Calculated properties

Formula  Space group  System  Theory  Surface energy γ [J m-2]
ZnSiN2  R-3m  (01-12) surface  r2SCAN  0.51